compound & space group & case & method & remark & phonon mean free path at 50% cumulative thermal conductivity [nm] \\
\hline
rhombohedral indium gallium zinc oxide (ZnInGaO$_{4}$) & R3m, rhombohedral & point defect Fe$_{\mathrm{Zn}}$, ordered model, charge +1, 5 unpaired electrons, no free-carrier scattering, 1e20 defects/cm³, 300 K, relaxation-time approximation & HSE06 (partly with r2SCAN force constants) + T-matrix and Boltzmann transport & the same calculation in r2SCAN missed its lab check on dopants that give free carriers; the defect's scattering is probably a little low; leaves out scattering by the defect's spin or reorientation; the real, disordered material conducts heat much less well & 160 \\